First-principles data

tetragonal ordered Mg₀.₂Cd₀.₈Se (I4̄) by AMSET without the carriers' screening of phonons (r2SCAN's bands fitted to HSE06's, with spin-orbit coupling) => relative contribution of polar optical phonons to hole scattering in the pure crystal at 600 K 95 %, p-type power factor anisotropy at 600 K (AMSET, best-axis peak over worst-axis value at the same doping) 1.1, AMSET best-axis power factor S²σ at optimal hole doping at 600 K 8.4 μW/(cm K²), p-type conductivity at p = 10¹⁹ cm⁻³ and 600 K (AMSET) 13 S/cm, hole mobility at p = 10¹⁹ cm⁻³ and 600 K (AMSET) 8 cm² V⁻¹ s⁻¹
cubic Rb₂Zn₃Sn₂Sb₆ (I4̄3m), temperature: 600, bands: hse06, carriers: holes, doping: 19 by AMSET without the carriers' screening of phonons (r2SCAN's bands fitted to HSE06's, with spin-orbit coupling) => relative contribution of polar optical phonons to hole scattering in the pure crystal at 600 K 74 %, 1/τ_POP (holes, pure crystal, 600 K) 40.1 per ps, p-type conductivity at p = 10¹⁹ cm⁻³ and 600 K (AMSET) 78 S/cm, thermoelectric power from AMSET for 10¹⁹ holes/cm³ at 600 K 487 μV K⁻¹
K2GaAlSn4 (Cc), temperature: 600, bands: hse06, carriers: holes, doping: 19 by AMSET without the carriers' screening of phonons (r2SCAN's bands fitted to HSE06's, with spin-orbit coupling) => relative contribution of polar optical phonons to hole scattering in the pure crystal at 600 K 73 %, 1/τ_POP (holes, pure crystal, 600 K) 18.9 per ps, p-type conductivity at p = 10¹⁹ cm⁻³ and 600 K (AMSET) 278 S/cm, thermoelectric power from AMSET for 10¹⁹ holes/cm³ at 600 K 314 μV K⁻¹
hexagonal aluminum monotelluride (AlTe) (P6₃/mmc), temperature: 600, bands: hse06, carriers: holes, doping: 19 by AMSET without the carriers' screening of phonons (r2SCAN's bands fitted to HSE06's, with spin-orbit coupling) => relative contribution of polar optical phonons to hole scattering in the pure crystal at 600 K 77 %, 1/τ_POP (holes, pure crystal, 600 K) 58.5 per ps, thermoelectric power from AMSET for 10¹⁹ holes/cm³ at 600 K 292 μV K⁻¹
monoclinic Y₃NTe₃ (P2₁/c) by AMSET without the carriers' screening of phonons (r2SCAN's bands fitted to HSE06's, with spin-orbit coupling) => relative contribution of polar optical phonons to hole scattering in the pure crystal at 600 K 99 %, p-type power factor anisotropy at 600 K (AMSET, best-axis peak over worst-axis value at the same doping) 2.5, AMSET best-axis power factor S²σ at optimal hole doping at 600 K 4.8 μW/(cm K²), p-type conductivity at p = 10¹⁹ cm⁻³ and 600 K (AMSET) 27 S/cm, hole mobility at p = 10¹⁹ cm⁻³ and 600 K (AMSET) 17 cm² V⁻¹ s⁻¹
monoclinic CuCdAlTe₃ (Cm) by AMSET without the carriers' screening of phonons (r2SCAN's bands fitted to HSE06's, with spin-orbit coupling) => relative contribution of polar optical phonons to hole scattering in the pure crystal at 600 K 93 %, p-type power factor anisotropy at 600 K (AMSET, best-axis peak over worst-axis value at the same doping) 3.6, AMSET best-axis power factor S²σ at optimal hole doping at 600 K 25.6 μW/(cm K²), p-type conductivity at p = 10¹⁹ cm⁻³ and 600 K (AMSET) 53 S/cm, hole mobility at p = 10¹⁹ cm⁻³ and 600 K (AMSET) 33 cm² V⁻¹ s⁻¹
triclinic ordered HgAs₀.₇₅P₁.₂₅ (P1) by AMSET without the carriers' screening of phonons (r2SCAN's bands fitted to HSE06's, with spin-orbit coupling) => relative contribution of polar optical phonons to hole scattering in the pure crystal at 600 K 96 %, AMSET best-axis power factor S²σ at optimal hole doping at 600 K 15.9 μW/(cm K²), p-type conductivity at p = 10¹⁹ cm⁻³ and 600 K (AMSET) 73 S/cm, hole mobility at p = 10¹⁹ cm⁻³ and 600 K (AMSET) 46 cm² V⁻¹ s⁻¹
monoclinic NaAgIn₂Se₄ (P2/c) by AMSET without the carriers' screening of phonons (r2SCAN's bands fitted to HSE06's, with spin-orbit coupling) => relative contribution of polar optical phonons to hole scattering in the pure crystal at 600 K 95 %, p-type power factor anisotropy at 600 K (AMSET, best-axis peak over worst-axis value at the same doping) 1.7, AMSET best-axis power factor S²σ at optimal hole doping at 600 K 20.1 μW/(cm K²), p-type conductivity at p = 10¹⁹ cm⁻³ and 600 K (AMSET) 16 S/cm, hole mobility at p = 10¹⁹ cm⁻³ and 600 K (AMSET) 10 cm² V⁻¹ s⁻¹
InTe (P63/mmc), temperature: 600, bands: hse06, carriers: holes, doping: 19 by AMSET without the carriers' screening of phonons (r2SCAN's bands fitted to HSE06's, with spin-orbit coupling) => relative contribution of polar optical phonons to hole scattering in the pure crystal at 600 K 88 %, 1/τ_POP (holes, pure crystal, 600 K) 70.9 per ps, thermoelectric power from AMSET for 10¹⁹ holes/cm³ at 600 K 269 μV K⁻¹
AgZnGaS3 (Cm) by AMSET without the carriers' screening of phonons (r2SCAN's bands fitted to HSE06's, with spin-orbit coupling) => relative contribution of polar optical phonons to hole scattering in the pure crystal at 600 K 93 %, p-type power factor anisotropy at 600 K (AMSET, best-axis peak over worst-axis value at the same doping) 73.3, AMSET best-axis power factor S²σ at optimal hole doping at 600 K 18.9 μW/(cm K²), p-type conductivity at p = 10¹⁹ cm⁻³ and 600 K (AMSET) 9 S/cm, hole mobility at p = 10¹⁹ cm⁻³ and 600 K (AMSET) 5 cm² V⁻¹ s⁻¹
trigonal ordered Hg₀.₇₅Zn₀.₂₅S (P3₁21) by AMSET without the carriers' screening of phonons (r2SCAN's bands fitted to HSE06's, with spin-orbit coupling) => relative contribution of polar optical phonons to hole scattering in the pure crystal at 600 K 98 %, p-type power factor anisotropy at 600 K (AMSET, best-axis peak over worst-axis value at the same doping) 2.7, AMSET best-axis power factor S²σ at optimal hole doping at 600 K 7.4 μW/(cm K²), p-type conductivity at p = 10¹⁹ cm⁻³ and 600 K (AMSET) 5 S/cm, hole mobility at p = 10¹⁹ cm⁻³ and 600 K (AMSET) 3 cm² V⁻¹ s⁻¹
monoclinic Cd₃Se₂S (Cc) by AMSET without the carriers' screening of phonons (r2SCAN's bands fitted to HSE06's, with spin-orbit coupling) => relative contribution of polar optical phonons to hole scattering in the pure crystal at 600 K 93 %, p-type power factor anisotropy at 600 K (AMSET, best-axis peak over worst-axis value at the same doping) 1.2, AMSET best-axis power factor S²σ at optimal hole doping at 600 K 9.2 μW/(cm K²), p-type conductivity at p = 10¹⁹ cm⁻³ and 600 K (AMSET) 14 S/cm, hole mobility at p = 10¹⁹ cm⁻³ and 600 K (AMSET) 8 cm² V⁻¹ s⁻¹
monoclinic GaAl₂Sb₃ (Cc) by AMSET without the carriers' screening of phonons (r2SCAN's bands fitted to HSE06's, with spin-orbit coupling) => relative contribution of polar optical phonons to hole scattering in the pure crystal at 600 K 84 %, p-type power factor anisotropy at 600 K (AMSET, best-axis peak over worst-axis value at the same doping) 1.0, AMSET best-axis power factor S²σ at optimal hole doping at 600 K 35.0 μW/(cm K²), p-type conductivity at p = 10¹⁹ cm⁻³ and 600 K (AMSET) 209 S/cm, hole mobility at p = 10¹⁹ cm⁻³ and 600 K (AMSET) 131 cm² V⁻¹ s⁻¹
HgCd2ZnSb4 (Pc) by AMSET without the carriers' screening of phonons (r2SCAN's bands fitted to HSE06's, with spin-orbit coupling) => relative contribution of polar optical phonons to hole scattering in the pure crystal at 600 K 95 %, p-type power factor anisotropy at 600 K (AMSET, best-axis peak over worst-axis value at the same doping) 2.3, AMSET best-axis power factor S²σ at optimal hole doping at 600 K 31.5 μW/(cm K²), p-type conductivity at p = 10¹⁹ cm⁻³ and 600 K (AMSET) 176 S/cm, hole mobility at p = 10¹⁹ cm⁻³ and 600 K (AMSET) 109 cm² V⁻¹ s⁻¹
CeOBr2 (P63/mmc) by AMSET without the carriers' screening of phonons (r2SCAN's bands fitted to HSE06's, with spin-orbit coupling) => relative contribution of polar optical phonons to hole scattering in the pure crystal at 600 K 98 %, p-type power factor anisotropy at 600 K (AMSET, best-axis peak over worst-axis value at the same doping) 24.6, AMSET best-axis power factor S²σ at optimal hole doping at 600 K 6.2 μW/(cm K²), p-type conductivity at p = 10¹⁹ cm⁻³ and 600 K (AMSET) 6 S/cm, hole mobility at p = 10¹⁹ cm⁻³ and 600 K (AMSET) 4 cm² V⁻¹ s⁻¹
triclinic ordered Mg₀.₅Hg₀.₁₂₅Cd₀.₂₅Zn₀.₁₂₅Sb₂ (P1) by AMSET without the carriers' screening of phonons (r2SCAN's bands fitted to HSE06's, with spin-orbit coupling) => relative contribution of polar optical phonons to hole scattering in the pure crystal at 600 K 77 %, p-type power factor anisotropy at 600 K (AMSET, best-axis peak over worst-axis value at the same doping) 38.2, AMSET best-axis power factor S²σ at optimal hole doping at 600 K 35.1 μW/(cm K²), p-type conductivity at p = 10¹⁹ cm⁻³ and 600 K (AMSET) 76 S/cm, hole mobility at p = 10¹⁹ cm⁻³ and 600 K (AMSET) 47 cm² V⁻¹ s⁻¹